* SrRhGeN [P4/nmm]: r²SCAN shear modulus 51.8 GPa, Young's modulus 134 GPa, Poisson ratio 0.29, density 6.48 g/cm³, hydrostatic bulk modulus 105 GPa, universal anisotropy index 0.31